rev-vdW-DF2 run on Sb2SnTe4 (R-3m), 2D slab, 1 layer thick (remark: doubtful) finished: energy of cleavage = 0.36 J m-2
HSEsol run on double perovskite Ba2MoO6Zn, neutral antisite Zn on the Mo sublattice, calculated in a cell of 40 atoms finished: calculated largest eigenvalue gap in the neighborhood of the Fermi level = 2.807 eV, calculated energy gap between occupied and unoccupied states = 0.000 eV